(001)-oriented polar orthorhombic ZrO$_{2}$ (space group Pca2_1) between short-circuited (110)-oriented tungsten electrodes, 8 cation planes thick, bcc W strained to fit the film, abrupt single-domain model, polarization counted from cubic fluorite, with 1/2 N added for each outermost cation at its top interface, polarized away from the top interface, at the interface that the polarization points toward by r²SCAN+rVV10 (remark: not checked against measurements) => distance from the film's outermost cations to the electrode's first plane 2.56 Å, buckling of the electrode's first plane 0.34 Å, Bader charge of the nearer half of the electrode 0.04 e/nm², mean Bader charge of the film's outermost O -1.26 e, greatest height of the film's O beyond its outermost cations 0.92 Å
bixbyite In2O3 (space group Ia-3), Hf on In's site next to Zn on In's site, charge +1, spin 1/2, on the In site with 6 O at a mean 2.19 Å and the In site with 6 O at a mean 2.19 Å, about C1 symmetry, nucleus: Hf with 6 O at 2.04 to 2.20 Å, part of the defect, 5.07 Å from the atom with the most spin by HSE06 (remark: a lower, rearranged state exists; the isotropic part lacks core polarization) => isotropic ¹⁷⁷Hf hyperfine coupling a -0.34 MHz, axial ¹⁷⁷Hf hyperfine coupling b (A∥ = a + 2b) 0.05 MHz
substitutional Nb–V_Ni pair diffusion along the Σ3 (111)[1$\bar{1}$0] symmetric tilt grain boundary in CsCl-type NiAl by r2SCAN (remark: not checked against measurements; the defect's lowest form includes an antisite, and might come apart; a lower path may exist) => migration barrier (along [1-10]) 2.92 eV, migration barrier (along [11-2]) 2.92 eV, migration barrier in the easiest direction minus the bulk's 0.17 eV, migration barrier in the easiest direction minus the bulk's, plus the segregation energy -1.29 eV
reaction MoH2(EtCp)2* → MoH2(cyclo[C(CHCH3)CHCHCHCH])(EtCp)* + H* on Mo(110) precovered with 9.1 NH per nm², supercell area of 1.75 nm² by rev-vdW-DF2 (remark: this method missed its lab check on clean surfaces' barriers; the layer rearranges into a higher form than its reference, and a lower one may exist; an adsorbate's ring lies on the surface, and has nearly left its metal; the layer has a lower arrangement that the search missed) => activation barrier from the adsorbed reactant 0.50 eV
α-cristobalite SiO2(101) with 4.9 single silanols per nm², Si atom (in C4H12NOSi; bonded to H, O and N, and to O of the surface) of the adsorbed product of the step O-SiH2(NHtBu)* + OH → O-SiH(NHtBu)(OH)* + H (earlier: SiH2(NHtBu)2 binds at O-H and loses NHtBu as tBuNH2), coverage 0.61 per nm² by PBEsol ΔSCF on r²SCAN+rVV10 geometries (remark: its lab check passed, but had no case like this; the product may have lower forms) => core-level Si 2p3/2 binding energy (from the vacuum level of the adsorbate-free surface, calibrated to one measured line) 107.54 eV, core-level Si 2p3/2 binding-energy shift (relative to the substrate's own line) -0.86 eV
α-gallium nitride, nitrogen–scandium complex (N$_{\mathrm{i}}$–Sc$_{\mathrm{Ga}}$), defect charge 0, near-Cs geometry, strictly C1 by RPBE at r²SCAN's lattice => bond length N-N (at the defect) 1.347 Å
the gas-phase protolysis PtClF(CO)2 + HF → PtF2(CO)2 + HCl by transition-state theory with Eckart tunneling on PBE0-D3(BJ)//ωB97X-D3(BJ) (remark: the same calculation in ωB97M-V missed its lab check on rates) => log10 of the rate constant in cm³ molecule⁻¹ s⁻¹ (100 °C, high-pressure limit) -25.0, log10 of the rate constant in cm³ molecule⁻¹ s⁻¹ (200 °C, high-pressure limit) -22.6, log10 of the rate constant in cm³ molecule⁻¹ s⁻¹ (300 °C, high-pressure limit) -20.9, log10 of the rate constant in cm³ molecule⁻¹ s⁻¹ (400 °C, high-pressure limit) -19.7
interstitial O near the interface of amorphous ZrO2 on amorphous Al2O3, 2.7 Å into the amorphous Al2O3 from interface 1, bonded to 1 Al + 1 O at charge +2, bonded to 2 Al + 1 Zr at charge -2 by r2SCAN (remark: one site in one model; not converged with the cell's size; its depth differs with its charge; the same calculation in HSE06 missed its lab check) => effective correlation energy U (charge 0) 0.15 eV, effective correlation energy U (charge -1) 0.49 eV